formula; space group; case; functional; theoretical bandgap energy [eV]
CdTa₂O₆ (cadmium metatantalate); Imm2, no. 44; on the lattice of ZnTa2O6; r²SCAN; 3.41